DFT results

DFT (PBEsol) predicts that C (interstitial) at a grain boundary in RuAl (CsCl prototype, symmetric tilt, Σ5 (310)[001]) (1.18 solute atoms per nm²) (remark: not checked against measurements) has a segregation energy from the same sort of site in bulk RuAl (negative if bound) (most stable site) of -0.85 eV.